DFT results

Calculations on a surface N atom (bonded to 2 H and Al, and to Mo of the adsorbate; 0.1 Å above the adsorbate-free surface's top heavy atom) beside the adsorbed product of the step N-H* + MoO2Cl2 → N-MoO2Cl* + HCl on NH2/H-terminated AlN(10-10) (one NH2 on each top-layer Al, one H on each top-layer N) (coverage 1.08 per nm²) with r²SCAN on r²SCAN+rVV10 geometries (remark: the product may have lower forms) yield an atoms-in-molecules (AIM) charge on N in the ground state of -1.52 e and a Q_Bader of N (final state, incl. core-hole charge) of -1.38 e.
With r²SCAN ΔSCF on r²SCAN+rVV10 geometries, we obtain for a C atom (bonded to 3 H and Al, and to Co of the surface) of intact adsorbed AlMe3 on Si-terminated bare CoSi2(111) surface (outermost trilayer Si-Co-Si) (coverage 0.91 per nm²) (remark: its lab check passed, but had no case like this; at best metastable, as a reacted form is lower) a C 1s BE (vs. E_F, one-point calibration to experiment) of 283.73 eV.
Calculations on a layer of atomic O on the Ni-terminated δ-Ni2Si(100) surface (axes b < a < c, 9.6 O atoms/nm²) with rev-vdW-DF2 (remark: this method missed its lab check on pure metals; the clean slab may be magnetic; metastable, as a structure with another adatom moved lies lower) yield a mean adsorption energy per O atom (O taken from gaseous H2O minus H2, negative if exothermic) of 0.11 eV.
Calculations on the gas-phase silylation CoCp2 + SiH4 → Co(SiH3)Cp + CpH with PBE0-D3(BJ)//ωB97X-D3(BJ) (remark: not checked against measurements) yield a H(products) − H(reactants) at 298 K of 125.8 kJ mol⁻¹.
Calculations on the reaction C7H5O* + H2 → benzaldehyde + H* at a full inhibitor layer of benzaldehyde (bound by benzaldehyde → C7H5O* + ½ H2; 2.0 per nm²) on bare Mo(110) slab (1.54 nm² cell) with r²SCAN+rVV10 (remark: this method missed its lab check on layers' densities and losses; a barrierless path may exist; the saddle covers only part of the step; the saddle may be that of another motion; the top comes before the co-reactant splits) yield a ΔE‡ (from the adsorbed state) of 0.26 eV, a TS energy relative to separated reactants of -0.08 eV and a largest E_a from a path minimum of 0.90 eV.
Calculations on an O atom (bonded to 5 Ti at 2.08 to 2.33 Å; 0.1 Å from the defect's centre; in the electrode's outer plane) at an N vacancy (in the electrode's outer plane) in a stack of monoclinic ZrO2(010) between TiN(001) electrodes with 5.5 more O per nm² with LAK ΔSCF on r²SCAN geometries (remark: atoms' shifts narrowly missed their lab check; one small model of the interface; includes a wider rearrangement of the stack; atoms move off their sites; the oxide's binding energies are probably too high) yield an O 1s BE (vs. E_F, calibrated to one measured line) of 530.50 eV.
Calculations on the O-P pair (OC–PSi) in β-CSi (in its lowest form at each charge) with hybrid DFT (HSE06) (remark: the pair may not be bound; not checked against measurements) yield a hydrostatic strain-induced shift in formation energy for charge state q = +2 at ΔV/V = -1.5%, with E_F at the valence band maximum of -12 meV, a hydrostatic strain-induced shift in formation energy for charge state q = +2 at ΔV/V = +1.5%, with E_F at the valence band maximum of 9 meV, a ΔE_f at -2% biaxial strain in the (001) plane, lowest-energy defect orientation, q = +2, E_F = E_VBM of 126 meV, a ΔE_f at +2% biaxial strain in the (001) plane, lowest-energy defect orientation, q = +2, E_F = E_VBM of 294 meV, a change in defect formation energy at -1% strain under uniaxial stress along [110] for charge state +2, most favorable orientation, Fermi level at the VBM of 66 meV and a change in defect formation energy at +1% strain under uniaxial stress along [110] for charge state +2, most favorable orientation, Fermi level at the VBM of 14 meV.
Calculations on an isolated pair of neutral Kr and Cd atoms (lowest electronic state found, the interaction energy over the bare nuclei's repulsion) with scalar-relativistic r²SCAN (remark: not checked against measurements) yield a screening function at an interatomic distance of 3.5 Å of 5.65e-06.
Calculations on the reaction NH2* + aniline → NHPh* + NH3 on aminated m-HfO2(001) slab carrying bridge-bonded NH2 (3.8 nm⁻²) and bridge-bonded OH (3.8 nm⁻²) (1.06 nm² cell) with rev-vdW-DF2//r²SCAN+rVV10 (remark: r2SCAN+rVV10 missed its lab check on barriers; the slab has a lower form) yield a ΔE‡ (from the adsorbed state) of 0.85 eV and a TS energy relative to separated reactants of 0.03 eV.
With scalar-relativistic ωB97M-V, we obtain for a free pair of neutral rubidium and iridium atoms (lowest electronic state found, relative to the separate atoms) (remark: not checked against measurements; lacks spin-orbit coupling, which matters here) an interatomic potential at 1.1 Å of 142.7 eV, an interatomic potential at 1.2 Å of 89.61 eV, an interatomic potential at 1.3 Å of 56.37 eV, an interatomic potential at 1.4 Å of 35.21 eV, an interatomic potential at 1.5 Å of 21.63 eV and an interatomic potential at 1.6 Å of 12.94 eV.
Calculations on the polar Pca2₁ phase of ZrO2 with 6.25 cat.% Ge ((111) film at +2% biaxial strain, one quasi-random Zr30Ge2O64 cell, uniform polarization reversal through the tetragonal structure) with r²SCAN+rVV10 (remark: this method missed its lab check; the polar phase is strongly distorted; the path passes a structure below both polar states; the tetragonal structure is distorted; real films switch at far lower fields) yield an intrinsic coercive field from the maximum slope of the switching path, forward of 9.0 MV/cm and a theoretical intrinsic coercivity from the steepest slope of the polarization-reversal path, backward of 6.4 MV/cm.
Calculations on the third transition state in the aqueous cleavage of the Si-N bond of Si(NH2)2F-NHSiH3 (a cluster model of silicon nitride) by acid hydrolysis with H3O⁺ (2 further explicit waters, etchant at 1 mol/L, associative path; at this point: Si-O forms) with B3LYP-D4/C-PCM yield a Si–N distance to the leaving group of 1.717 Å, an abs(ν_imag) of 79 cm^-1, an incipient Si–O bond length of 2.958 Å and an angle between the forming bond and the leaving-group bond of 177 °.
Calculations on the dissociation of adsorbed CCHCHO into adsorbed CCHCO and H on Cu(111) with optB88-vdW//rev-vdW-DF2 (remark: the same calculation in rev-vdW-DF2 missed its lab check) yield a barrier height from the adsorbed reactant to the transition state of 1.25 eV.
Calculations on slip by 1/2[1-10] on (111) in Si [Fd-3m] (in the shuffle set) with LDA on r²SCAN geometries (remark: not checked against measurements) yield an unstable SFE with both in-plane and out-of-plane relaxation of 1436 mJ/m².
With r²SCAN+rVV10, we obtain for one Xe atom in silicon oxycarbide (amorphous, 9 at% C, 0 at% H, model formula Si42C10O64) (at one cell's bottleneck, in a ring of 6 Si, 1 C and 5 O atoms, centred 1.78 Å from the nearest atom of the undisturbed glass, closest contact Xe to O 2.57 Å) (remark: the glass is a bond-switching model) a diffusion jump length λ of 8.2 Å, a Δr_max of the glass atoms (initial to final state of the jump) of 0.1 Å, an E_TS − E(shallower site) for that single hop at coarser settings of 5.97 eV and a single-jump E_a from the more stable side (coarser settings) of 5.97 eV.
Calculations on CH2NH2 adsorbed on Co/Si-terminated CoSi(100) with optB88-vdW//rev-vdW-DF2 (remark: the same calculation in rev-vdW-DF2 missed its lab check) yield a formation energy referenced to gas-phase CH4, NH3 and H2 of 0.21 eV.
With transition-state theory on rev-vdW-DF2//r²SCAN+rVV10 (no better than guessing on published processes), we obtain for the initial uptake of trichloro(cyclopentadienyl)hafnium with no inhibitor on MoO3 (amorphous, OH: 4.1 nm⁻², Mo native oxide model) vs SiO2 (amorphous, OH: 4.1 nm⁻²) (precursor at 10 Pa) (remark: this method missed its lab check on sticking probabilities; first steps on ideal surfaces, not a film's selectivity; one patch of a glass that a learned potential made; the limits are for a further step that takes 1 s or no time; the slab has a lower form; this approach missed its lab check on selectivity; uptake on SiO2 may be too low) a lower-bound log₁₀ uptake-rate ratio, oxidised Mo/SiO2, at 150 °C of -0.7 and an upper limit of log10 of the uptake rate on oxidized Mo over that on SiO2 at 150 °C of 0.6.
With RPBE//rev-vdW-DF2, we obtain for SiClN(CH3)2 on Si/Ti-terminated Ti5Si3(0001) (remark: the same calculation in rev-vdW-DF2 missed its lab check; the program warned about an electronic state; some starts fell apart, so it may be short-lived) a formation energy relative to CH4(g), NH3(g), SiH4(g), HCl(g) and H2(g) of 0.04 eV.
Calculations on loss of one Cl atom from adsorbed SiClCH3 to the surface, forming SiCH3* and Cl*, on Si-terminated NbSi2(10-12) with optB88-vdW//rev-vdW-DF2 (remark: the same calculation in rev-vdW-DF2 missed its lab check; only an estimate, as no saddle converged) yield a barrier height from the adsorbed reactant to the transition state of 0.26 eV.
Calculations on orthorhombic (oIII, Pca2_1) Hf0.5Zr0.5O2 with 1.56% of its oxygen sites left vacant without charge compensation ((001) film at -2% biaxial strain, one quasi-random Hf16Zr16O63 cell) with DFT (LDA) (remark: not checked against measurements) yield a ⟨ε^S⟩, static relative permittivity of 21.6, an out-of-plane static relative permittivity of the film, strain-clamped of 22.6, an ε_∞ (mean) of 5.57, a clamped static relative permittivity along a (long axis) of 19.0, a constant-strain static dielectric constant, b-axis component of 23.1 and a static dielectric constant along the polar c axis at fixed strain of 22.6.
With transition-state theory on r²SCAN+rVV10, we obtain for the reaction PH3(g) → PH2* + H* (dissociative adsorption) at the two atoms of one dimer (bare Si and bare Si) on clean (001)-oriented Si0.5Ge0.5 surface with a 2×1 surface unit cell (2.46 nm² cell) (remark: this method missed its lab check on barriers; one random arrangement of the alloy) a log rate (base 10, s⁻¹ per free site) with the gas at 1 Torr as the initial state, at 800 °C of 4.6, a log rate (base 10, s⁻¹ per free site) with the gas at 1 Torr as the initial state, at 1000 °C of 4.4, a base-10 logarithm of the rate constant (s⁻¹) at 400 °C, with the adsorbed state as the initial state of 6.7, a base-10 logarithm of the rate constant (s⁻¹) at 600 °C, with the adsorbed state as the initial state of 8.0, a base-10 logarithm of the rate constant (s⁻¹) at 800 °C, with the adsorbed state as the initial state of 8.9 and a base-10 logarithm of the rate constant (s⁻¹) at 1000 °C, with the adsorbed state as the initial state of 9.4.
Calculations on K at an interstitial site (K_i) in rutile O2Ti with DFT (r2SCAN) yield a Q_Bader(K), q = +1 of 0.78 e.
Calculations on the gas-phase oxidative addition Ir(MeCp) + H2O → IrH(MeCp)(OH) with ωB97X-D3(BJ) yield an entropy of activation at 298 K and 1 bar relative to the separated reactants on the triplet path of -150.1 J/(mol K) and a ZPE correction to ΔH‡ (triplet surface, relative to separated reactants) of -2.2 kJ mol⁻¹.
With B2GP-PLYP-D3(BJ)//ωB97X-D3(BJ), we obtain for the gas-phase dissociative electron attachment e⁻ + GaH(OiPr) → GaH⁻ + OiPr (remark: not checked against measurements) a thermochemical onset at 0 K of 2.44 eV.
With HISS, we obtain for interstitial F in amorphous In-Ga-Zn oxide (In:Ga:Zn = 10:1:1) (at a site where it rests at charge -1 as a fluoride ion, with F bonded to In at 2.14 Å, In at 2.52 Å, In at 2.54 Å, Fermi level at the conduction band minimum, against ½F2) (remark: a learned potential made the glass; not checked against measurements; one site in one model) an energy of formation for charge state -1 of -3.78 eV.
With optB88-vdW//PBE0-D3(BJ), we obtain for the gas-phase reaction CH3N(CH3)CH2CH2NCH2 → HN(CH3)2 + CH2CHNCH2 (remark: the same calculation in ωB97M-V missed its lab check on main-group barriers) a ΔH‡_298 (single step) of 197.6 kJ mol⁻¹.
With DFT (r2SCAN), we obtain for monoclinic P21/c HfO2 with 3.12% cation-site Ba doping and 1.56% of O sites vacant for charge compensation (clamped to the polar phase's (001) plane at 0% biaxial strain, in its own lowest orientation, one quasi-random Hf31BaO63 cell) (remark: not checked against measurements) a shortest cell edge in the pseudocubic setting of 5.033 Å, an intermediate pseudocubic lattice constant of 5.269 Å and a longest pseudocubic lattice parameter of 5.287 Å.
Calculations on an O atom (bonded to 3 In and 1 Zn at 1.95 to 2.24 Å) in amorphous In-Ga-Zn oxide (In:Ga:Zn = 4:1:1) (defect-free, quenched sample 3) with HSE06 on r²SCAN geometries (remark: such values missed their lab check; a learned potential made the glass) yield a ¹⁷O quadrupolar coupling constant C_Q of 1.72 MHz.
Calculations on an ordered monolayer of the thiol C12H26S (R-SH → RS* + ½ H2, R = dodecyl) on clean TiN(100) surface (4.48 molecules per nm², 2 per cell) with rev-vdW-DF2 (remark: this kind of calculation missed its lab check; such tilts were far too large) yield a mean tilt angle θ of the tails relative to the surface normal of 40 °.
With RPBE, we obtain for an O vacancy near the interface of HfO2/SiO2 on Si(001) (0.3 Å into the Si from interface 1, the upper (001) face of Si against SiO2, total charge 0, reaction: Si-Si + H2O → Si-OH + H-Si) (remark: one path at one site in one model; not checked against measurements) an E_a (forward) of 3.10 eV, a backward barrier of 1.42 eV and an energy of reaction (final minus initial state) of 1.68 eV.
Calculations on the gas-phase conversion of RhCl(CO)2 to Rh(SiH3)(CO)2 via silylation by Si2H6 with release of SiH3Cl with PW6B95-D3(BJ)//ωB97X-D3(BJ) (remark: not checked against measurements) yield a H(products) − H(reactants) at 298 K of -62.2 kJ mol⁻¹.
With DFT (r2SCAN), we obtain for an In atom (bonded to 5 O; 2.76 Å from the defect) at interstitial H (charge -1; as a hydroxyl; nearest metals Ga at 2.4 Å, In at 2.7 Å, In at 2.8 Å, Ga at 3.1 Å and Zn at 3.4 Å) in amorphous In-Ga-Zn oxide (In:Ga:Zn = 1:3:2) (remark: not checked against measurements; a learned potential made the glass; metals trap two of the electrons, and in HSE06 such forms are almost never as stable as charge +1; without the cell's charged background, about 0.2 eV higher per unit of positive charge; with the core hole its sign may differ) an initial-state ΔBE(In 1s) vs. the In mean in the defect-free film of -0.20 eV and an In 1s BE shift (initial state only, same atom, defective minus pristine) of 0.24 eV.